crystal	space group	case	functional	median optical excitation energy [eV]
Mg3Nb2O8	C2/m, No. 12	-3% uniaxial strain along [100]	mBJ	9.214